{"formula": "wurtzite SiGe", "case": "biaxial ε∥ = +2.4%, (11-20) plane", "xc": "PBEsol", "V/N [Å^3/atom]": 22.2}
{"formula": "cubic AlGa3Sb4", "sg": "#215", "case": "uniaxially strained by +1.2% along [111]", "xc": "PBE", "V/N [Å^3/atom]": 30.3}